{"formula": "MgZn3S2Se2", "sg": "P3m1", "case": "(11-20) surface, 5.9 Å film", "xc": "DFT (PBEsol)", "conduction band minimum below the vacuum level [eV]": 3.46}
{"formula": "ordered ZnSe₀.₈Te₀.₂", "sg": "No. 160", "case": "(112̄0) facet, 6.0 Å film", "xc": "DFT (PBEsol)", "remark": "doubtful: it includes the strain energy of another functional's geometry", "γ_surf [J m⁻²]": 0.47}
{"formula": "AgTi₂", "case": "(001)-oriented film, about 12 Å thick, with Hf for the outermost Ti", "xc": "DFT (PBE)", "electronic density of states near the Fermi level (within about 0.2 eV) [states/eV per atom]": 1.057}
{"formula": "AlIn₂As₃", "sg": "No. 36", "xc": "DFT (PBE)", "cell volume per atom [Å³/atom]": 27.4}
{"formula": "AlBN2", "sg": "P3m1", "case": "(11-20) surface, 4.3 Å film", "xc": "DFT (PBE)", "γ_surf [J m⁻²]": 1.33}
{"formula": "Mo₂W₃Nb₂", "sg": "No. 12", "case": "(100) facet, 14.8 Å film", "xc": "PET-OMat-S (machine-learned potential)", "γ_surf [J m⁻²]": 2.95}
{"formula": "PbTe", "sg": "No. 194", "xc": "PET-OMAD-S (machine-learned potential)", "formation energy from the elements [eV/atom]": -0.34, "expt.": "PbTe (Fm-3m): formation enthalpy -69.45 kJ/mol (298 K)"}
{"formula": "ordered Ge₀.₃₇₅Si₀.₆₂₅", "sg": "No. 6", "case": "C_{Ge} (site 2 of 3), 1 in 12", "xc": "DFT-LDA", "remark": "doubtful: it includes the strain energy of another functional's geometry", "ΔE_sub [eV]": 1.57}
{"formula": "AlScBr₄Cl₂", "sg": "No. 2", "xc": "PET-OMat-S (machine-learned potential)", "compression modulus [GPa]": 24}
{"formula": "CoScSi", "sg": "No. 62", "case": "(010) facet, 7.9 Å film", "xc": "DFT (PBEsol)", "workfunction [eV]": 4.19}
{"formula": "chalcopyrite InAgSe₂", "sg": "No. 122", "case": "(110) facet, 12.9 Å film", "xc": "DFT (PBE)", "ionization potential [eV]": 5.56}
{"formula": "AlGaAsP", "sg": "No. 6", "xc": "DFT (PBEsol)", "⟨ε∞⟩": 10.34, "isotropically averaged refractive index n(λ → ∞)": 3.216}
{"formula": "TaAlO₄", "sg": "No. 12", "xc": "WC", "remark": "doubtful: it includes the strain energy of another functional's geometry", "formation energy from the elements [eV/atom]": -2.97}
{"formula": "ordered Sn₂.₅Ge₀.₅C₂", "sg": "No. 160", "case": "(112̄0) facet, 3.7 Å film", "xc": "DFT (PBEsol)", "conduction band minimum below the vacuum level [eV]": 4.24}
{"formula": "rock-salt ScS", "sg": "No. 225", "case": "(001) facet, 12.9 Å film", "xc": "DFT-LDA", "remark": "doubtful: it includes the strain energy of another functional's geometry", "γ_surf [J m⁻²]": 0.74}
{"formula": "Mo₄Te₃SSe₄", "case": "two-dimensional (2D) nanosheet", "xc": "DFT-LDA", "CBM effective mass [m0]": 0.68}